According to PET-MAD-S 1.6 (machine-learned potential), In₂GaB₃Sb₆ [P3m1, No. 156] has an elastic stiffness constant C44 of 27.34 GPa, a VRH Poisson's ratio of 0.279, a Vickers hardness H_V from an empirical formula of 4.625 GPa, a longitudinal sound speed in the polycrystalline material of 4.098 km s⁻¹, a S-wave velocity of the polycrystalline material of 2.267 km s⁻¹ and a θ_D from elastic constants of 258.3 K. At the SevenNet-l3i5 (machine-learned potential) level, TiHf₄CN₄ [R3m, No. 160] (remark: without LO-TO splitting) shows a highest phonon wavenumber at q = 0 (without LO–TO splitting) of 565 cm-1. According to rVV10, W₄S₃Te₅ [P3m1, No. 156] has an elastic stiffness constant C44 of 16.46 GPa. At the PET-OMat-S+D3(BJ) (machine-learned potential) level, Ga₃InSe₄ [P3m1, No. 156] (uniaxial strain ε = -1.5% along [11-20]) shows a mean atomic volume of 25 Å³ per atom.